(311) Co3S4 surface in Fd-3m, top layer S (out of 3 S), then Co, 3 S and S, from the bulk band edges
functional: r2SCAN meta-GGA
electron affinity: 5.58 eV

NiMn4O8 in C2/m, (100) surface, ending in O over NiMn2O2, from the bulk band edges
functional: HSE06 hybrid DFT
electron affinity: 3.82 eV

La2CoFeO6 in R-3, (10-14) surface, ending in 2 O over La2CoFeO2, from the bulk band edges
functional: HSE06 hybrid DFT
electron affinity: 3.65 eV

Ni2V2O7 in C2/m, (110) surface, ending in O over O and Ni, from the bulk band edges
functional: r2SCAN+U
electron affinity: 5.38 eV